formula, symmetry, case, theory, remark, result
Nb4Ir4Ga2BiSb, I-4, -, MACE-MPA-0 (machine-learned potential), -, volume 19.9 Å³ per atom
Ni7Cu, Fm-3m, -, LDA, doubtful, density of states within about 0.2 eV of the Fermi level 1.441 states/eV per atom
Ca2In4SO7, R3m, -, SevenNet-0+D3(BJ) (machine-learned potential), -, shear modulus (Hill average) 21.91 GPa; Young's modulus (Hill average) 61.21 GPa; highest zone-centre vibration of the computed cell 536.4 cm⁻¹; energy of mixing from CaIn2O4 and CaIn2S4 in the Fd-3m structure 39.75 meV/atom; Poisson's ratio (Hill average) 0.397; longitudinal speed of sound in a polycrystal 4.901 km/s
HfZr2C2, R-3m, cell parameters taken from HfTi2C2, r2SCAN, -, "density of states within about 0.2 eV of the Fermi level 0.326 states/eV per atom; Drude plasma energy (mean over directions) 3.469 eV; Drude plasma energy (in the basal plane) 3.681 eV; Drude plasma energy (along c) 3.001 eV; resistivity times mean free path, ρλ (mean over directions) 19.03 10⁻¹⁶ Ω m²; resistivity times mean free path, ρλ (in the basal plane) 16.95 10⁻¹⁶ Ω m²"